Calculated properties

Formula, System, Functional, Remark, Ionization potential E_vac − E_VBM at the positively polarized surface [eV], Ionisation energy I of the surface with negative bound charge [eV], EA of the positively polarized surface [eV], Electron affinity of the negative polar surface [eV], Calculated E_gap (counting any surface states) [eV]
free-standing (011) slab of polar orthorhombic (Pca21) HfO2 with 8 cation layers, "polar axis c, at -3% biaxial strain, bare", r2SCAN+rVV10, not checked against measurements; it may have no barrier to the lower form; only metastable; the k-mesh can miss a band edge, 4.92, 6.45, 3.04, 4.56, 1.89